Calculated properties

r²SCAN+rVV10 run on monoclinic C7H13N3O5 (P2_1) finished: calculated smallest direct gap = 4.32 eV